{"formula": "Sc2CoAlGe", "sg": "C2/m, No. 12", "xc": "r2SCAN", "avg. NN distance at the Al site (9 neighbors) [angstrom]": 2.782}